compound  case  method  remark  shear domain wall thickness in the FK model [nm]
parallel WSi₂N₄ bilayer with the top layer sliding from AbBcBbA BcCaCcB to AbBcBbA CaAbAaC stacking  +2% equibiaxial strain, bottom-up stacking notation, uppercase anions  LDA  the same calculation in r2SCAN+rVV10 missed its lab check  7.19